First-principles data

At the r²SCAN level, La2Zn3Ga5 (Ibam) shows an energy of formation of -0.59 eV/atom.
At the r²SCAN level, CaMg2Al (Cmcm) shows an energy of formation of -0.14 eV/atom.
At the r²SCAN level, W2Rh9Pt (P4/mmm) shows an energy of formation of -0.20 eV/atom.
According to r²SCAN, ScMg5Au6 (Immm) has an energy of formation of -0.65 eV/atom.
According to r²SCAN, Ag2Zn (I4/mmm) has an energy of formation of -0.03 eV/atom.
At the r2SCAN+rVV10 level, W2MoTe4Se2 (P3m1) shows an energy of formation of -0.27 eV/atom.
According to r2SCAN+U, Tl2VF5 (C2/c) has an energy of formation of -2.61 eV/atom.
According to r²SCAN, Ag3(AsO4)2 (P-1) has an energy of formation of -0.77 eV/atom.
According to r²SCAN, MgTa2Rh3 (P4/mmm) has an energy of formation of -0.54 eV/atom.
According to r²SCAN, Sn2Nb2O7 (Fd-3m) has an energy of formation of -2.23 eV/atom.
At the r2SCAN+rVV10 level, RaSrSiS4 (P21/m) shows an energy of formation of -1.87 eV/atom.
According to r²SCAN, TiNi5Pt6 (C2/m) has an energy of formation of -0.35 eV/atom.
At the r²SCAN level, BaPd2P (Cmmm) shows an energy of formation of -0.84 eV/atom.
At the r²SCAN level, Sr2Mg16Al (R3m) shows an energy of formation of -0.05 eV/atom.
According to r2SCAN+rVV10, Li2BaHfCl8 (C2/m) has an energy of formation of -2.30 eV/atom.
At the r2SCAN+rVV10 level, Ag3AuTe2 (Ibam) shows an energy of formation of 0.00 eV/atom.
According to r²SCAN, Sc2HfRh9 (P4/mmm) has an energy of formation of -0.69 eV/atom.
At the r2SCAN+rVV10 level, Li4SmTm3Te8 (R-3m) shows an energy of formation of -1.51 eV/atom.
At the r²SCAN level, La2Mo2O9 (P1) shows an energy of formation of -2.87 eV/atom.
At the r²SCAN level, Mg2FeCuGa4 (Amm2) shows an energy of formation of -0.10 eV/atom.
At the r²SCAN level, Pd8ZnAs2 (Cm) shows an energy of formation of -0.36 eV/atom.
At the r²SCAN level, LaCrS3 (Pnma) shows an energy of formation of -1.80 eV/atom.
According to r2SCAN+rVV10, ScPuBr5 (P21/m) has an energy of formation of -1.88 eV/atom.
At the r²SCAN level, CaMgAu4 (C2/m) shows an energy of formation of -0.57 eV/atom.
According to r²SCAN, Pd5BiTe (P4/mmm) has an energy of formation of -0.24 eV/atom.
At the r²SCAN level, HfSnSi2O7 (C2) shows an energy of formation of -2.87 eV/atom.
At the r²SCAN level, LaMg2InGe (I4mm) shows an energy of formation of -0.52 eV/atom.
At the r2SCAN+rVV10 level, SrY5Te6 (C2/m) shows an energy of formation of -1.61 eV/atom.
At the r2SCAN+rVV10 level, C16H10CdN6S2 (P-1) shows an energy of formation of 0.09 eV/atom.
According to r²SCAN, La2EuB10O19 (C2) has an energy of formation of -2.91 eV/atom.
At the r2SCAN+U level, Sr12Zn2Co6O25 (C2/m) shows an energy of formation of -2.25 eV/atom.
According to r²SCAN, K2Tl3PuO6 (C2/m) has an energy of formation of -1.72 eV/atom.